H–Si(O)–NH–Si(O)–F dimers at +2% strain; DFT (PBE); strain plus steric repulsion energy: 1.14 eV per dimer; ionisation energy: 4.78 eV
Na-doped SnSe (10^16.3 cm⁻³) grown at 550 °C with an anion share of 1; VASP (PBEsol with hybrid band edges) (remark: in holes, at the solubility limit); log10 doping limit (cm⁻³): 20.16
trigonal BiMn2O6 (bismuth manganese oxide) in P-31m; r2SCAN meta-GGA; mass per unit volume: 6.88 g/cc; decomposition energy ΔE_d (compound minus competing phases): -8 meV per atom; cohesive energy per atom: 4.60 eV atom⁻¹; DOS at the Fermi level: 0.10 per eV per atom
cubic BaIrP (barium iridium phosphide) in P2_13, (1 1 0) face, a different cut; DFT (PBE); surface energy γ: 0.87 J/m2
Au(100)|MgO|NiO|MgO at −0.4% strain; PBE+U; electronic work function φ: 3.60 eV; ordering energy: 75.9 meV; stress in the film: -2.41 N/m; W_sep: 0.358 J/m2
Si: the Si(001) surface with 1 N and 1 H added, and 3 Si removed, structure 040bfa; our DFT code (PBEsol); energy change from the start: -0.68 eV
monoclinic MgInAlO4 (magnesium indium aluminum oxide) in P2/m; r2SCAN meta-GGA; average volume per atom: 11.1 Å³/atom
Tl2PdCl3F in Amm2; r²SCAN+rVV10; electron density-of-states effective mass: 1.33 m_e; effective electron mass m_n* in the direction of lowest mass: 0.52 m_e; effective electron mass m_n* in the direction of largest mass: 4.65 m_e; splitting between the lowest and next conduction bands at the conduction band minimum: 2.51 eV; hole density-of-states effective mass: 0.61 m_e; lowest hole effective mass in any crystal direction: 0.61 m_e
tetragonal SrHBr (strontium hydride bromide) in P4/nmm; r2SCAN meta-GGA; mass per unit volume: 4.28 g/cc; decomposition energy ΔE_d (compound minus competing phases): -46 meV per atom; cohesive energy per atom: 3.43 eV atom⁻¹ [measured: density = 4.22 g/cm³ (PbClF type, 298 K)]
hexagonal ZrCuGa intermetallic in P6_3/mmc, (10-13) face; r2SCAN meta-GGA; surface energy γ: 1.73 J/m2
Ga-doped Ag (dilute limit, −1.2 GPa, 415 °C); PBEsol barriers and modes in the five-frequency model (remark: positive pressure is hydrostatic tension); solute diffusion coefficient as log₁₀ D (D in cm²/s): -14.30
monoclinic Mg3Al2O6 (magnesium aluminum oxide) in C2/m; r2SCAN meta-GGA; mass per unit volume: 3.65 g/cc; decomposition energy ΔE_d (compound minus competing phases): 104 meV per atom; cohesive energy per atom: 5.72 eV atom⁻¹
tetragonal ThNBr (thorium nitride bromide) in P4/nmm; r2SCAN meta-GGA; magnetic moment: 0.00 μ_B/atom
tetragonal LuAcPt intermetallic in P4/nmm, (0 0 1) face; r²SCAN+rVV10; vacuum work function: 2.57 eV
orthorhombic Al4SiO4 in Cmc2_1, nitrogen on the oxygen site; the study of a defect (r²SCAN, against HSE06's band edges, with one trapped carrier's self-interaction removed); defect formation energy E_f (E_F at midgap, most favorable chemical potentials): 1.29 eV
hexagonal RaCuP (radium copper phosphide) in P6_3/mmc; r²SCAN+rVV10; average volume per atom: 24.4 Å³/atom
GaTi2VO8 in Cmcm, (100) surface; r²SCAN+rVV10; semi-local DFT ionization potential (IP): 7.63 eV; electron affinity E_ea calculated with a semilocal XC functional: 5.80 eV
tetragonal Li2BaO2 (lithium barium oxide) in I4/mcm, (0 0 1) face; r2SCAN meta-GGA; surface energy γ: 0.61 J/m2
(0 0 1) monoclinic KSiHS surface in P2_1/m; r²SCAN+rVV10; VBM depth below vacuum: 3.86 eV
tetragonal La2Al4H (lanthanum aluminum hydride) in P-4m2; r2SCAN meta-GGA; average volume per atom: 20.9 Å³/atom
AcThB2C2 in C2/m; r2SCAN meta-GGA; mass per unit volume: 8.25 g/cc; cohesive energy per atom: 6.62 eV atom⁻¹; DOS at the Fermi level: 0.306 per eV per atom
rhombohedral KScO2 (potassium scandium oxide) in R-3m; r2SCAN meta-GGA; formation enthalpy: -3.02 eV atom⁻¹
tetragonal MgHg2CdS4 (magnesium mercury cadmium sulfide) in P-4m2; r2SCAN meta-GGA; average volume per atom: 25.0 Å³/atom
Cs3InI4 in R3m; r²SCAN+rVV10; average volume per atom: 45.3 Å³/atom
Ru: the Ru(0001) surface with 4 N added, structure 0aeb0f; r2SCAN meta-GGA; energy change from the start: -0.91 eV
Ir/Co3/Cu1; Quantum ESPRESSO (ultrasoft); electronic work function φ: 4.67 eV; work of separation of the capping layer: 3.46 J/m2
KAcO2 in R-3m; r2SCAN meta-GGA; calculated band gap: 3.74 eV
triclinic DyBO3 (dysprosium borate) in P-1; HSE06 hybrid DFT (remark: 4f levels left out); calculated band gap: 6.74 eV
tetragonal LiCuSe (lithium copper selenide) in P4/nmm; r2SCAN meta-GGA; average volume per atom: 15.8 Å³/atom
monoclinic HfNb4Sb3Te in Cm; r2SCAN meta-GGA; magnetic moment: 0.00 μ_B/atom
monoclinic K2CN2 (potassium cyanamide) in C2/m; r2SCAN meta-GGA; average volume per atom: 17.9 Å³/atom
tetragonal Ca2MgZn2 intermetallic in P4/mbm, (0 0 1) face; RPBE; ΔE_H (RPBE): -0.52 eV